{"formula": "MnNiZn", "sg": "I4mm", "case": "double counting: fixed, kelvin: 600", "xc": "PBEsol+DMFT at 600 K with a fixed double counting", "share of the density of states projected onto magnetic ions at the poorer gap edge in dynamical mean-field theory (0 if there is no gap or a wide band sets it) [%]": 0.0}